At the DFT (PBEsol) level, Ta₄BaS₆ [P4/mmm] shows a lowest zone-centre optic mode frequency (negative when imaginary) of 42.65 cm⁻¹. At the PET-MAD-S 1.6 (machine-learned potential) level, Ta₂HfSiC₄ [P3m1] shows a formation energy of -0.20 eV/atom. At the PET-OMat-S (machine-learned potential) level, VTiMnS₄ [Cm] shows a lowest zone-centre optic mode frequency (negative when imaginary) of 101.2 cm⁻¹. According to HSE06 hybrid DFT, LuCr2AlO6 [R3] has a magnetization M of 0.60 μB per atom. According to PBEsol+DMFT, AgRu₇ [Fmm2] has a highest long-lived on-site d-electron moment in the paramagnetic (PM) phase of 0.166 μB, a maximum instantaneous local moment of a d shell of 1.592 μB and a QP mass enhancement of 1.218. At the optPBE-vdW level, InZnRbCl₆ [P312] shows a reciprocal of the direction-averaged inverse hole effective mass of 3.596 m₀, a polycrystalline shear modulus in the Voigt-Reuss-Hill approximation of 7.72 GPa, an E_VRH of 20.55 GPa, a single-crystal elastic constant C11 of 42.87 GPa and a single-crystal elastic constant C12 of 21.50 GPa. According to r2SCAN meta-GGA, Sc2AlBN4 [Pm] has an average Sc-site bond length (4 nearest neighbors) of 2.192 Å. According to HSE06 hybrid DFT, Al₂MnV [P4/mmm] ((001) plane strained biaxially by +3%, remaining dimensions unchanged) has a calculated E_g of 0.00 eV. According to DFT (PBEsol), SnAg₂SbSe₄ [P2/m] (-3.6% biaxial strain parallel to (001)) has an average volume per atom of 21.8 Å3/atom. According to DFT (PBEsol), RuRb₄O₄ [C2/m] has a largest local magnetic moment (spin contribution) of 0.912 μB. At the r²SCAN+rVV10 level, Ni₂CuAu₉ [Cmmm] (remark: doubtful: it includes the strain energy of another functional's geometry) shows a formation energy of 0.03 eV/atom. According to PBEsol+DMFT, InNi₃Y₂Ge₄ [P4̄m2] has a highest long-lived on-site d-electron moment in the paramagnetic (PM) phase of 0.061 μB, a maximum instantaneous local moment of a d shell of 0.981 μB and a QP mass enhancement of 1.161. According to r²SCAN-L, SnTa₄C₂As [P6̄m2] (+0.8% biaxial strain parallel to (0001)) has a density of states within about 0.2 eV of the Fermi energy of 0.365 states/eV per atom. At the DFT (PBEsol) level, scheelite-type HfGeO₄ ([110], [001] shear strain component = +6.75%) shows a strain energy of 11.14 meV/atom and a shear stress τ of 4.894 GPa. According to rMS-RPBEl, Sr4Pt3P [Pmm2] has an average volume per atom of 27.8 Å3/atom. According to r2SCAN meta-GGA, PbVF6 [R-3] (on the lattice of PbMoF6) has a density of states within about 0.2 eV of the Fermi energy of 0.679 states/eV per atom, a spin polarization near E_F of 100 % and a largest local magnetic moment (spin contribution) of 0.989 μB. At the DFT (PBEsol) level, Ga2Al3AsSb4 [Cm] (+1% uniaxial strain along [010]) shows an electron effective mass of 0.05 m₀. According to mBJ, CsRb2MnO4 [I-4] (on the lattice of CsRb2ReO4) has a magnetization M of 0.25 μB per atom. At the DFT (PBEsol) level, TaNb₂C₂ [C2/c] (remark: without LO-TO splitting) shows a highest optical phonon frequency at Γ of 696 cm⁻¹. At the PET-OMAD-S (machine-learned potential) level, Zr₄Te₅S [C2/m] (-3% biaxial strain parallel to (010)) shows an average volume per atom of 24.3 Å3/atom. At the r2SCAN meta-GGA level, MoFeCoGe [F-43m] shows a Debye temperature from elastic constants of 409.5 K. At the PET-OMat-S+D3(BJ) (machine-learned potential) level, HfSn₄S₄Se₆ [P3m1] shows an average volume per atom of 24.3 Å3/atom. According to rev-vdW-DF2, Ti₂ZrSeS₅ [Cm] has a formation energy of -1.48 eV/atom. According to WC, MoLiRbO₄ [P6₃] (remark: doubtful: it includes the strain energy of another functional's geometry) has a formation energy of -2.16 eV/atom.